Computed values

- ErMn2 (P63/mmc): r²SCAN imaginary part of the interband dielectric function at 0.5 eV 50, imaginary part of the interband dielectric function at 0.75 eV 40, imaginary part of the interband dielectric function at 1 eV 34, imaginary part of the interband dielectric function at 1.25 eV 31, imaginary part of the interband dielectric function at 1.5 eV 25, imaginary part of the interband dielectric function at 2 eV 17
- C12H10O4 (No. 2): HSE06 calculated direct gap Eg^dir 3.20 eV, calculated Eg (with SOC) 3.06 eV
- RbTaSiS5 (No. 2): r²SCAN+rVV10 shifted to the HSE06 gap refractive index in the long-wavelength limit 2.62, clamped-ion dielectric permittivity ε(∞) 6.88, index of refraction at 589 nm 2.67, long-wavelength Δn 0.652, 589 nm birefringence 0.200, optical absorption edge at 1 μm⁻¹ (direct transitions only) 1.58 eV
- LaMgZnIn2 intermetallic (No. 119): r²SCAN mean net atomic charge of La from Bader analysis 1.43 e, mean net atomic charge of Mg from Bader analysis 1.45 e, mean net atomic charge of Zn from Bader analysis -0.40 e, mean net atomic charge of In from Bader analysis -1.24 e
- Mo2Sb2O11 (No. 166): r²SCAN+rVV10 mean atomic volume 15.0 Å³ per atom
- Ba4Au3Al intermetallic (No. 25): r²SCAN bulk modulus 28 GPa
- copper cobalt bromide (CuCo2Br6) (No. 15): r²SCAN+U+rVV10 shortest Cu–Br distance 2.38 Å, shortest Co–Br distance 2.41 Å
- Ag2Se2O7 (No. 12): r²SCAN avg. Bader vol. (Ag) 19.6 Å³, avg. Bader vol. (Se) 8.7 Å³, avg. Bader vol. (O) 15.7 Å³